Compound; Symmetry; System; Theory; Remark; V/N [A^3/atom]
trigonal NaCu2LaSb2; P-3m1; -; PET-OMAD-S (machine-learned potential); -; 23.1
rhombohedral CdGa4As4Se; R3m; -; r2SCAN; -; 23.8
orthorhombic ordered Ba0.25Sr0.75O; Cmmm; -; r2SCAN; -; 18.3
CsH3Cd2S2O10; C2/m; -; PBEsol; -; 12.7
cubic PdIn; Pm-3m; +1.5% (111) biaxial strain; LAK; -; 19.1
orthorhombic Ga2AlN2P; Imm2; -; PET-MAD-S 1.6 (machine-learned potential); -; 13.7
monoclinic Li2LaSbTe3S; Pm; -; HSE06; -; 28.3
orthorhombic Fe5BiSe4; Immm; -; PBEsol; "not the ground state; doubtful: it relaxed to a cell whose proportions differ from the given one's by over 8%"; 16.5